When an R-type MoSi2N4 bilayer with AbBcBbA BcCaCcB stacking (at 2 GPa vertical pressure, sites listed from the bottom up, capitals for anions) is calculated with HSE06-D3(BJ) on r²SCAN+rVV10 geometries (remark: not checked against measurements), the electrostatic potential step (vacuum above minus below) is 183.2 mV.